formula	space group	system	method	formation energy [eV]
MgIn2Po4	I-4	neutral In vacancy (site 2 of 2), 35-atom cell, from the pure elements	r2SCAN	2.37